reaction Cu(acac)2* → Cu(CH3C(O)CHC(CH2)O)(acac)* + H* on Al/Cu-terminated η2-CuAl(001) (axes b < c < a), acac: acetylacetonate; r²SCAN+rVV10//rev-vdW-DF2 (remark: the same calculation in rev-vdW-DF2 missed its lab check; it probably has a faster way to split); E_TS − E_IS, with the adsorbed reactant as initial state: 0.86 eV; transition-state energy relative to the gas-phase reactant: -3.71 eV
gaseous Cu(OH), name: hydroxocopper; binary-encounter-Bethe (BEB) theory on Hartree-Fock orbitals with an ωB97M-V threshold (remark: not checked against measurements); electron-impact total ionization cross section (TICS) at 10 eV: 0.0561 Å²